Simulation summary

tetragonal Ca₄GeTe₄Se [No. 79] was studied in vdW-DF3-opt2 (remark: doubtful: it includes the strain energy of another functional's geometry), where its excess enthalpy over a mechanical mixture of I4 Ca₄GeSe₅ and I4 Ca₄GeTe₅ equals 13.52 meV atom⁻¹.